DFT results

formula  system  method  ionization energy [eV]
CsKBr2  (11-20) film, about 7 Å thick, with Na for the outermost Cs  DFT (PBEsol)  5.99